First-principles data

Formula & Symmetry & System & Functional & Remark & Result & lab value \\
\hline
HgPb₃STe₃ & #160 & - & PET-OMAD-S (machine-learned potential) & doubtful: the cell is unstable against strain in DFT & C11 54.02 GPa; C12 45.49 GPa; C13 37.07 GPa; C33 63.67 GPa; C44 1.84 GPa & - \\
YLaInSn & F-43m & - & PET-OMat-S (machine-learned potential) & doubtful: the cell is unstable against strain in DFT & C11 46.12 GPa; C12 55.58 GPa; C44 23.88 GPa & - \\
BiTlAg₂Cl₆ & #146 & - & MACE-MPA-0 (machine-learned potential) & - & C11 6.94 GPa; C12 -0.23 GPa; C13 2.06 GPa; C33 14.50 GPa; C44 -0.89 GPa & - \\
Ga₂In₂NAs₃ & #160 & - & PET-OMat-S (machine-learned potential) & doubtful: the cell is unstable against strain in DFT & C11 6.26 GPa; C12 115.3 GPa; C13 36.34 GPa; C33 125.2 GPa; C44 23.36 GPa & - \\
body-centered cubic vanadium metal & - & relaxed from bcc & PET-OMAD-S (machine-learned potential) & - & C11 214.2 GPa; C12 136.2 GPa; C44 -5.29 GPa & C11 228 GPa (cubic, single crystal, 293 K), C12 119 GPa (bcc), C44 43.76 GPa (bcc, single crystal, 300 K) \\
ordered CuIn₀.₂Al₀.₈ & #123 & - & PBEsol & doubtful: the cell is unstable against strain in DFT & C11 126.0 GPa; C12 116.5 GPa; C13 102.5 GPa; C33 120.2 GPa; C44 -83.29 GPa & - \\
AlAgPtCu & #216 & - & HSE06 & doubtful: the cell is unstable against strain in DFT & C11 148.9 GPa; C12 153.4 GPa; C44 44.77 GPa & - \\
Al₂RhNi & #123 & - & PET-OMat-S (machine-learned potential) & - & C11 290.0 GPa; C12 69.87 GPa; C13 146.8 GPa; C33 234.2 GPa; C44 111.2 GPa & - \\
RbKSe6At2 & R3 & - & PET-MAD-S 1.6 (machine-learned potential) & - & C11 12.40 GPa; C12 13.92 GPa; C13 4.52 GPa; C33 5.44 GPa; C44 0.92 GPa & - \\
AlNiCoTi & #216 & - & EAM (force field) & - & C11 107.4 GPa; C12 111.5 GPa; C44 67.28 GPa & - \\
magnesium selenide & #136 & - & PBEsol & - & C11 39.56 GPa; C12 42.71 GPa; C13 39.52 GPa; C33 77.03 GPa; C44 12.48 GPa & - \\
TaScC₂ & #160 & - & PBEsol & doubtful: the cell is unstable against strain in DFT & C11 282.7 GPa; C12 127.6 GPa; C13 14.38 GPa; C33 277.7 GPa; C44 -163.2 GPa & - \\
KClF₂ & #194 & - & PBEsol & - & C11 24.87 GPa; C12 13.27 GPa; C13 15.70 GPa; C33 30.28 GPa; C44 -1.53 GPa & - \\
Nb₂YLaO₈ & #82 & - & PBEsol & doubtful: the cell is unstable against strain in DFT & C11 215.9 GPa; C12 128.8 GPa; C13 71.80 GPa; C33 181.0 GPa; C44 32.26 GPa & - \\
AgRuMgSi & #216 & - & SevenNet-0 (machine-learned potential) & - & C11 165.8 GPa; C12 130.7 GPa; C44 -72.45 GPa & - \\
RhNbZr₂ & #123 & - & PBEsol & doubtful: the cell is unstable against strain in DFT & C11 172.7 GPa; C12 188.7 GPa; C13 113.2 GPa; C33 207.8 GPa; C44 62.31 GPa & - \\
InNiAu & #216 & - & PET-OMat-S (machine-learned potential) & - & C11 80.15 GPa; C12 99.83 GPa; C44 -13.84 GPa & - \\
AuYTe2 & R3m & - & rVV10 & doubtful: the cell is unstable against strain in DFT & C11 29.58 GPa; C12 36.50 GPa; C13 13.10 GPa; C33 31.88 GPa; C44 -16.82 GPa & - \\
ZnScIrPt & F-43m & - & PET-MAD-S 1.6 (machine-learned potential) & - & C11 174.1 GPa; C12 176.4 GPa; C44 92.47 GPa & - \\
BaNaOH & #129 & - & PBEsol & doubtful: the cell is unstable against strain in DFT & C11 -673.6 GPa; C12 784.0 GPa; C13 18.48 GPa; C33 75.59 GPa; C44 21.21 GPa & - \\
In₃Ca & #225 & - & PET-OMAD-S (machine-learned potential) & - & C11 30.64 GPa; C12 40.93 GPa; C44 7.00 GPa & - \\
PtMgSi & #129 & - & PET-OMAD-S (machine-learned potential) & doubtful: the cell is unstable against strain in DFT & C11 134.4 GPa; C12 27.68 GPa; C13 84.85 GPa; C33 167.7 GPa; C44 29.15 GPa & - \\
CuTi₃ & #139 & - & PET-MAD-S 1.6 (machine-learned potential) & doubtful: the cell is unstable against strain in DFT & C11 123.2 GPa; C12 126.2 GPa; C13 87.23 GPa; C33 166.7 GPa; C44 62.73 GPa & - \\
Ba₂BO₃Br & #150 & - & SevenNet-0 (machine-learned potential) & - & C11 28.65 GPa; C12 46.20 GPa; C13 11.24 GPa; C33 24.88 GPa; C44 5.10 GPa; maximum phonon frequency at Γ (simulation cell) 1171 cm^-1 & - \\
Li₂KP & #225 & - & r2SCAN & - & C11 82.36 GPa; C12 11.27 GPa; C44 -2.19 GPa & - \\
Cd₂NF & #141 & - & PET-MAD-S 1.6 (machine-learned potential) & doubtful: the cell is unstable against strain in DFT & C11 135.6 GPa; C12 172.8 GPa; C13 68.87 GPa; C33 64.14 GPa; C44 29.25 GPa & - \\
AlRhCo₂ & #123 & - & PBEsol & doubtful: the cell is unstable against strain in DFT & C11 229.3 GPa; C12 247.2 GPa; C13 163.3 GPa; C33 223.1 GPa; C44 105.5 GPa & - \\
SnHgS₂ & #166 & - & PET-OMat-S (machine-learned potential) & - & C11 74.77 GPa; C12 53.80 GPa; C13 45.67 GPa; C33 79.44 GPa; C44 0.92 GPa & - \\
Ga₃Au₄ & #139 & - & PET-OMat-S (machine-learned potential) & - & C11 84.18 GPa; C12 69.22 GPa; C13 70.93 GPa; C33 178.4 GPa; C44 -23.79 GPa & - \\
IrCu₂Ti & #225 & - & PBEsol & doubtful: the cell is unstable against strain in DFT & C11 85.46 GPa; C12 274.9 GPa; C44 110.6 GPa & - \\
SnCd₃ & #221 & - & PET-OMat-S (machine-learned potential) & - & C11 52.99 GPa; C12 52.94 GPa; C13 48.08 GPa; C33 54.21 GPa; C44 10.75 GPa & - \\
CdNa₂SiSe₄ & #82 & - & PET-OMat-S+D3(BJ) (machine-learned potential) & doubtful: it relaxed to a cell whose proportions differ from the given one's by over 8% & C11 61.58 GPa; C12 21.73 GPa; C13 25.75 GPa; C33 20.56 GPa; C44 14.69 GPa & - \\